{"compound": "Sc-Mg-Ru-Rh compound Sc5Mg2RuRh2", "space_group": "P4/mbm", "method": "r2SCAN", "volume per atom [Å^3/atom]": 20.0}
{"compound": "ZrAs2Se", "space_group": "P4mm", "method": "r²SCAN+rVV10", "bare Drude plasma energy [eV]": 4.35, "lowest bare plasma energy over all polarisations [eV]": 0.38, "ħω of the lowest plasmon [eV]": 18.50, "localized surface plasmon resonance quality factor −ε1/ε2 at 633 nm": 0.13, "total solar absorptance of an opaque surface [%]": 47, "T_vis of a 10 nm film [%]": 38}